r2SCAN+U+rVV10 gives triclinic KCu2CrCl8 (P-1) a ΔE_f of -1.19 eV/atom.